tetragonal MgGeO2 (space group P4mm, tetragonal), at 3 GPa
functional: rev-vdW-DF2
calculated smallest direct gap: 1.627 eV

B2 TiRu
functional: LDA
near-Fermi-level density of states (DOS, window half-width ≈ 0.2 eV): 0.260 states/eV per atom
average band velocity magnitude at E_F: 7.523 10⁵ m/s

tetragonal scandium tantalate (ScTaO4) (space group P-4m2, tetragonal), on the lattice of AlTaO4
functional: r²SCAN
hole effective mass m_h* harmonically averaged over directions: 1.062 m_0

trigonal Ga2NP (space group P3m1, trigonal)
functional: GGA-PBEsol
formation energy: -0.2 eV atom⁻¹

monoclinic ordered Ge0.5Si2.5N4 (space group Pm, monoclinic), +2.4% uniaxial strain along [001], other dimensions held
functional: GGA-PBEsol
strain energy: 7.566 meV per atom
applied uniaxial stress (σ > 0 for tension): 9.380 GPa

ZrTiN2 (space group P4/mmm), +3% uniaxial strain along [001]
functional: PET-MAD-S 1.6 (machine-learned potential)
strain energy: 13.21 meV per atom
applied uniaxial stress (σ > 0 for tension): 12.46 GPa

TaRuSi (space group Ima2)
functional: r²SCAN
calculated E_g: 0.0 eV
measured: band gap = 0 eV (oI36, a metal, no gap)

orthorhombic ordered Ta0.5Nb0.5N (space group Pmma, orthorhombic), -1% uniaxial strain along [010]
functional: PW91
near-Fermi-level density of states (DOS, window half-width ≈ 0.2 eV): 0.180 states/eV per atom

rhombohedral TaTi4C5 (space group R-3m, rhombohedral), -0.75% biaxial strain in the (0001) plane
functional: GGA-PBEsol
V/N: 10 A^3/atom

tetragonal Ni2TeO6 (space group P42/mnm, tetragonal)
functional: PW91
remark: doubtful: it includes the strain energy of another functional's geometry
formation energy: -0.9 eV atom⁻¹

hexagonal tungsten disulphide (WS2) (space group P63/mmc, hexagonal), +1% uniaxial strain along [11-20]
functional: LDA (VWN)
calculated E_g: 0.8 eV
measured: unstrained WS2 (layer-type, P63/mmc): band gap = 1.35 eV

rhombohedral K4HgP2 (space group R-3m, rhombohedral)
functional: GW (G₀W₀@PBE)
calculated E_g: 1.9 eV

GeSiO4 (space group P21)
functional: MS2
remark: doubtful
hole effective mass m_h* harmonically averaged over directions: 2.946 m_0

trigonal ordered In0.125Ga0.875P (space group P3m1, trigonal), +3% biaxial strain in the (0001) plane, other dimensions held
functional: LDA
hole effective mass m_h* harmonically averaged over directions: 0.288 m_0
⟨σ_∥⟩ (tension positive): 5.590 GPa

monoclinic GeSiN2O (space group Cm, monoclinic), +3% biaxial strain in the (001) plane, other dimensions held
functional: HSE06@PBE
calculated E_g: 4.9 eV

AuAlSe2 (space group P3m1)
functional: GGA-PBE
remark: doubtful
average band velocity magnitude at E_F: 3.306 10⁵ m/s

rhombohedral ordered Hf0.5Ti0.5O2 (space group R-3m, rhombohedral)
functional: optB88-vdW
calculated smallest direct gap: 1.841 eV

rhombohedral InAl5N6 (space group R32, rhombohedral)
functional: LDA
formation energy: -1.5 eV atom⁻¹

orthorhombic VCoSi (space group Pnma, orthorhombic), -3% biaxial strain in the (001) plane
functional: GGA-PBEsol
strain energy: 27.90 meV per atom
⟨σ_∥⟩ (tension positive): -13.24 GPa

ScGaN2 (space group R-3m), on the lattice of ScAlN2
functional: PET-OMat-S (machine-learned potential)
wavenumber of the lowest-lying optical phonon at the Brillouin zone centre (negative if imaginary): 151.4 cm-1

monoclinic ordered W0.5Mo0.5Si2 (space group C2/m, monoclinic), +2.25% biaxial strain in the (001) plane
functional: GGA-PBEsol
near-Fermi-level density of states (DOS, window half-width ≈ 0.2 eV): 0.121 states/eV per atom

tetragonal ordered ScVGe0.5Si0.5 (space group P4mm, tetragonal), +2% uniaxial strain along [100]
functional: PET-OMat-S (machine-learned potential)
V/N: 17 A^3/atom

cubic Zr2CN (space group Fd-3m, cubic)
functional: WC
calculated E_g: 0.0 eV

Ge2Si (space group P-3m1)
functional: GGA-PBE
V/N: 23 A^3/atom